Calculated properties

cobalt aluminide (CoAl) (Pm-3m, cubic) ((110)[001] shear at a constant hydrostatic pressure of 8 GPa, other stress components relaxed, stress and strain relative to the hydrostatic state) was studied in r2SCAN (remark: run without spin, though a magnetic state lies lower at the highest stress), where its shortest Co–Al bond length at peak stress among bonds present in the unstrained crystal equals 2.27 Å, its length of the longest original Co–Al bond at the stress maximum equals 2.86 Å, its min. Co-Co distance at max. stress (neighbors defined at zero strain) equals 2.74 Å, its longest Co–Co bond length at peak stress (bonds as defined in the unstrained crystal) equals 2.93 Å, its min. Al-Al distance at max. stress (neighbors defined at zero strain) equals 2.74 Å and its longest Al–Al bond length at peak stress (bonds as defined in the unstrained crystal) equals 2.93 Å.